compound  system  functional  remark  initial-state ΔBE(O 1s) vs. the O mean in the defect-free film [eV]  O 1s binding energy shift in the initial-state approximation, relative to the same atom without the defect [eV]
a-InGaZnO4 model prepared by cooling at 270 K/ps  O atom (bonded to 1 In, 1 Ga and 2 Zn; 1.76 Å from the defect) at an O vacancy (charge +2; the missing O was bonded to 1 In, 1 Ga and 1 Zn; nearest metals Zn at 1.7 Å, In at 2.1 Å, Ga at 2.9 Å, Zn at 3.2 Å and Zn at 3.5 Å)  DFT-r2SCAN  not checked against measurements; a learned potential made the glass; includes a lasting rearrangement of the glass; without the cell's charged background, about 0.2 eV higher per unit of positive charge; with the core hole its sign may differ  0.29  0.10